compound, symmetry, case, functional, remark, result
gaseous CdH2, -, name: cadmium dihydride, ωB97M-V//ωB97X-D3(BJ), not checked against measurements, vertical ionization energy 10.53 eV; adiabatic ionization energy 10.21 eV
cubic Rh (rhodium), Fm3̄m, "shear plane (111), shear direction [112̄], constant isotropic confining pressure 4 GPa, all other stresses relaxed, stress and strain zeroed after pressurization", DFT-r2SCAN, -, "lowest phonon frequency (over a small supercell's wavevectors without the translations, negative if imaginary, at 12.2% shear strain) 1.22 THz"
α-alumina, -, "magnesium substituting for aluminum, q = 0, S = 1/2, approximately C1 symmetry", DFT-HSE06, -, net spin on all the Al atoms -0.02 electrons; net spin on all the Mg atoms 0.00 electrons; net spin on all the O atoms 1.02 electrons
one Ir atom on suspended graphene with a V2 defect whose 4 dangling-bond atoms are exchanged alternately for N and O, -, "adsorption minimum, periodically repeated 70-atom sheet", r2SCAN+rVV10, -, work function (on the atom's side) 3.75 eV
one Al atom on free-standing monolayer GaSe with one Se vacancy in the upper face, -, "where it lands from above, in a periodic sheet of 63 atoms", HSE06+rVV10 on r2SCAN+rVV10 geometries, -, highest filled level relative to the vacuum (on the atom's side) -5.57 eV; lowest empty level relative to the vacuum (on the atom's side) -4.23 eV
Co5B16, Pmma, -, RPBE//rev-vdW-DF2, not checked against measurements, harmonic enthalpy of formation at 298 K -0.151 eV/atom
O adsorbed on Al/Ir-terminated IrAl(110), -, "3 O* per cell, areal density 5.9 nm⁻², weakest-binding O at its minimum-energy site, other O* staying adsorbed", rev-vdW-DF2, -, "largest displacement of a host atom (in the cell, from all its O atoms together) 0.36 Å; strain energy of the host lattice (in the cell, from all its O atoms together) 0.89 eV"
interface model of monoclinic HfO₂(001) on a-SiO₂, -, Si atom (bonded to 3 O at 1.58 to 1.65 Å and 1 Si at 2.30 Å; 1.6 Å from the defect's centre; 2.1 Å into the amorphous SiO2 from the interface) at an O vacancy (charge 0; 3.5 Å into the amorphous SiO2 from the interface) in a stack, PBEsol ΔSCF on HSE06 geometries, atoms' shifts narrowly missed their lab check; one small model of the interface; the frozen core made Si's shifts 12% too large in test molecules, core-level Si 2p binding-energy shift (relative to the same atom without the defect) -0.53 eV; initial-state part of the Si 2p shift (relative to the same atom without the defect) -0.14 eV; final-state (screening) part of the Si 2p shift (relative to the same atom without the defect) -0.39 eV
"C₂H₅(a) → CH₃(a) + CH₂(a) at the Si-terminated WSi₂(112) surface, tetragonal polymorph", -, -, harmonic transition-state theory on optB88-vdW//rev-vdW-DF2, the same calculation in rev-vdW-DF2 missed its lab check on barriers, log10 of the forward rate constant in s⁻¹ (200 °C) -13.8; log10 of the forward rate constant in s⁻¹ (300 °C) -9.2; log10 of the forward rate constant in s⁻¹ (400 °C) -5.9
"aqueous cleavage of the Si-H bond of Si(OH)-H on an edge of a ten-atom cage cut from silicon and capped with H, as on a (100) face (a cluster model of silicon) by F⁻", -, "plus 3 explicit H2O, etchant conc. 1 M, proceeding associatively", r2SCAN-D4/SMD//B3LYP-D4, this method missed its lab check, "Gibbs energy of the reactant complex relative to the separated reactants (25 °C) 10.9 kJ/mol; Gibbs energy of the intermediate relative to the separated reactants (adduct, 25 °C) 22.1 kJ/mol; Gibbs energy of the second transition state relative to the separated reactants (Si-H breaks and 2 H transfers, 25 °C) 66.7 kJ/mol; Gibbs energy of the product complex relative to the separated reactants (25 °C) -54.9 kJ/mol"
Σ3 (110) twist grain boundary in bcc V, -, -, LDA + Landauer transport, the same calculation in r2SCAN missed its lab check; its magnetic state is unsure; may not be converged, specific resistance 0.423 fΩ m²; mean electron reflection probability 47.9 %; Landauer conductance per area 1.133 ×10¹⁵ S/m²
isolated slab with 12 metal-atom layers built from bulk P42/nmc Hf₀.₅Zr₀.₅O₂ in the (110) orientation, -, "clean slab, Hf and Zr on alternating planes, indexed to a 3.6 × 3.6 × 5.2 Å bulk cell", r2SCAN+rVV10, not checked against measurements; it may have no barrier to the lower form; only metastable; the k-mesh can miss a band edge, "electron affinity (from the bulk band edge, face with the higher vacuum level) 3.35 eV; electron affinity (from the bulk band edge, face with the lower vacuum level) 3.15 eV"
am-InGaZnO₄, -, "O atom (bonded to 1 In, 1 Ga and 2 Zn; 3.48 Å from the defect) at interstitial H (charge +1; as a hydroxyl; nearest metals Ga at 2.4 Å, In at 2.5 Å, In at 2.7 Å, In at 2.9 Å and In at 3.0 Å)", HSE06 on r2SCAN geometries, such values missed their lab check; a learned potential made the glass, quadrupole coupling C_Q of ¹⁷O 3.28 MHz
SiMe3(OMe) adsorbed on amorphous SiO2 with 4.1 Si-CH3 per nm², -, "intact molecule, surface coverage 0.69 nm^-2", RPA+rSE@PBEsol//r2SCAN+rVV10, "not checked against measurements; one small patch, and a learned potential made the glass", adsorption energy (negative if bound) -0.56 eV
gas-phase reaction Ge(NH2)4 → Ge(NH2)3 + NH2, -, -, PBE0-D3(BJ), not checked against measurements, bond dissociation enthalpy at 298 K 353.7 kJ/mol; reaction entropy at 298 K and 1 bar 180 J/(mol K)
atomic H adsorbed on Ru(0001) precovered with 2.5 CN per nm², -, 1.59 nm² cell, r2SCAN+rVV10//rev-vdW-DF2, the same calculation in rev-vdW-DF2 missed its lab check on clean surfaces, formation energy (against H2(g)) -0.68 eV
TiNiSi-type ScRuSi, -, "r2SCAN-relaxed structure, b < a < c", LAK + Boltzmann transport with a constant relaxation time, the same calculation in r2SCAN missed its lab check on Hall coefficients for a constant mean free path; so anisotropic that a polycrystal's value can lie far from the mean, ordinary weak-field Hall coefficient at 295 K (negative if electron-like) (field along a) 1.05 ×10⁻¹⁰ m³/C; ordinary weak-field Hall coefficient at 295 K (negative if electron-like) (field along b) 1.97 ×10⁻¹⁰ m³/C; ordinary weak-field Hall coefficient at 295 K (negative if electron-like) (field along c) 3.57 ×10⁻¹⁰ m³/C; ordinary weak-field Hall coefficient at 295 K (negative if electron-like) (averaged over directions) 2.20 ×10⁻¹⁰ m³/C
InGaZnO4 (R3m) with Hf on 25% of the Ga sites (3.1×10²¹ cm⁻³), -, "crystal with Ga and Zn in separate layers, periodic array of neutral dopants, at the undoped r2SCAN lattice, no spin-orbit coupling", LAK on r2SCAN geometries, not checked against measurements, number of free electrons per dopant 1
dissociation of adsorbed SiBr₂I₂ into SiBrI₂* and Br* on Si-terminated TaSi₂(101̄2), -, -, optB88-vdW//rev-vdW-DF2, not checked against measurements, reaction energy (each species adsorbed separately) -1.45 eV
TiN(100) (clean surface), -, "reaction Hf(MeCp)2Me(OMe) → Hf(MeCp)2(OMe)* + Me* (Hf(MeCp)2Me(OMe) = methoxo(methyl)bis(methylcyclopentadienyl)hafnium), 1.16 nm² of surface per supercell", r2SCAN+rVV10, this method missed its lab check on barriers; a higher saddle may lie on the way; crowded by its periodic images, activation barrier (from the adsorbed state) 0.64 eV; transition-state energy (relative to the separated reactants) -0.77 eV
isolated neutral Cu–Sb atom pair, -, "lowest electronic state found, head-on collision, vs. center-of-mass energy", scalar-relativistic LDA, not checked against measurements, distance of closest approach (at 1000 eV) 0.627 Å; distance of closest approach (at 3000 eV) 0.4528 Å
adsorbed BH₃ on Ir(111) with preadsorbed F at 13.6 atoms/nm², -, slab area 1.03 × 10⁻¹⁴ cm² per cell, rev-vdW-DF2, this method missed its lab check on clean surfaces, adsorption energy (negative if bound) -0.18 eV
short-circuited TiN(111)/Al₀.₆₇Sc₀.₃₃N(0001)/TiN(111) capacitor with a wurtzite film and Ti-terminated electrodes, -, "16-cation-layer monodomain film, minority cations ordered in zigzag chains, sharp interfaces, NaCl-type TiN electrodes strained to the film lattice, layer index increasing in the direction of the polarization", r2SCAN+rVV10, not checked against measurements; the electrode is strained by up to 5.6%, out-of-plane polar cation-anion offset in cation plane 1 0.62 Å; out-of-plane polar cation-anion offset in cation plane 2 0.51 Å; out-of-plane polar cation-anion offset in cation plane 3 0.52 Å; out-of-plane polar cation-anion offset in cation plane 4 0.52 Å; out-of-plane polar cation-anion offset in cation plane 5 0.52 Å; out-of-plane polar cation-anion offset in cation plane 6 0.52 Å
Al6Re, Cmcm, -, PBEsol + defect scattering theory, "not checked against measurements; this defect holds the excess only above a site fraction of about 3e-09 at 400 °C; only the initial slope, as a whole at.% may add far less", "residual resistivity per at.% of excess Re (dilute limit, with Re on Al's site as the compensating defect, at the 8f Al site) 101 μΩ cm"
the gas-phase dissociative electron attachment e⁻ + MoCpH → MoH + Cp⁻, -, -, r2SCAN-D4//ωB97X-D3(BJ), not checked against measurements; a ground state's spin is unsure, thermochemical threshold energy at 0 K 1.09 eV
parallel bilayer of BN midway between Ab Bc and Ab Ca stacking, -, "-2% in-plane biaxial strain, sites labeled bottom to top, uppercase for anions and lowercase for cations", DFT (LDA), not checked against measurements, energy relative to Ab Bc stacking 4.22 meV per unit cell; interlayer spacing between the facing atomic planes 3.270 Å
gaseous EtCOMe, -, name: 2-butanone, B2GP-PLYP-D3(BJ)//ωB97X-D3(BJ), -, vertical ionization energy 9.64 eV; adiabatic ionization energy 9.47 eV
am-In₂O₃, -, O atom (of those within 4 Å) whose 1s level changes most at an O vacancy (charge 0), LAK on r2SCAN geometries, such values missed their lab check; a learned potential made the glass; most sites may ionize in a larger cell; some sites aren't minima in HSE06; some sites include a lasting rearrangement of the glass, size of the quadrupole coupling C_Q of ¹⁷O (mean over 12 sites) 3.47 MHz; size of the quadrupole coupling C_Q of ¹⁷O (lowest of 12 sites) 1.19 MHz; size of the quadrupole coupling C_Q of ¹⁷O (highest of 12 sites) 5.45 MHz; scatter (1σ) of the size of the quadrupole coupling C_Q of ¹⁷O (over 12 sites) 1.20 MHz; size of the quadrupole coupling C_Q of ¹⁷O (mean over the 5 sites where it's bonded to 3 In) 4.38 MHz; size of the quadrupole coupling C_Q of ¹⁷O (mean over the 7 sites where it's bonded to 4 In) 2.81 MHz
NEt3 adsorbed on bare Cu2O(111), -, "intact molecule, surface coverage 0.81 nm^-2", ωB97M-V//r2SCAN+rVV10, -, adsorption energy (negative if bound) -1.93 eV
monoclinic NaGe₆As₆, C2/m, r2SCAN-optimized geometry with lattice parameters b < c < a, r2SCAN + Boltzmann transport with a constant relaxation time, this method missed its lab check on Hall coefficients for a constant mean free path; a component's sign depends on the scattering that is assumed; so anisotropic that a polycrystal's value can lie far from the mean, ordinary weak-field Hall coefficient at 295 K (negative if electron-like) (averaged over directions) -8.46 ×10⁻¹⁰ m³/C
the gas-phase reaction Te(NMe2) → Te + NMe2, -, -, a collision-limit estimate on r2SCAN-D4//PBE0-D3(BJ), not checked against measurements; spin-orbit coupling is treated only roughly, log10 of an upper bound on the high-pressure rate constant in s⁻¹ (200 °C) -2.9; log10 of an upper bound on the high-pressure rate constant in s⁻¹ (300 °C) 0.5; log10 of an upper bound on the high-pressure rate constant in s⁻¹ (400 °C) 2.9
4H-silicon carbide, P6₃mc, "interstitial silicon, 4H polytype, charge -1, spin 1/2, about C1 symmetry, nucleus: C with 4 Si at 1.87 to 1.92 Å, 2.66 Å from the atom with the most spin", DD-PBE0 on HSE06 geometries, this charge is never the stable one, isotropic ¹³C hyperfine coupling a 28.5 MHz; axial ¹³C hyperfine coupling b (A∥ = a + 2b) 3.49 MHz; net spin on the atom (in its Voronoi cell) 0.045 electrons